Calculated properties

Q: What does harmonic transition-state theory on optB88-vdW//rev-vdW-DF2 give for *Ru(CH2CHCHCH2) + *O → *Ru(CH2CHCCH2) + *OH on Ru(10-15) (remark: the same calculation in rev-vdW-DF2 missed its lab check on barriers)?
A: The base-10 logarithm of the per-site forward rate constant in s⁻¹ at 200 °C and unit coverages is -7.9, the base-10 logarithm of the per-site forward rate constant in s⁻¹ at 300 °C and unit coverages is -4.3, the base-10 logarithm of the per-site forward rate constant in s⁻¹ at 400 °C and unit coverages is -1.7 and the log10 of the reverse rate constant in s⁻¹ at 300 °C, per site at unit coverages is 0.4.

Q: What does harmonic transition-state theory on RPBE//rev-vdW-DF2 give for the reaction Zn(C2H5)2* + MoO2I2* → Zn(C2H5)2I* + MoO2I* on Mo(110) (remark: only an estimate, as no saddle converged; a reactant or product has no intact minimum)?
A: The base-10 logarithm of the per-site forward rate constant in s⁻¹ at 200 °C and unit coverages is -2.3, the base-10 logarithm of the per-site forward rate constant in s⁻¹ at 300 °C and unit coverages is 0.2 and the base-10 logarithm of the per-site forward rate constant in s⁻¹ at 400 °C and unit coverages is 1.9.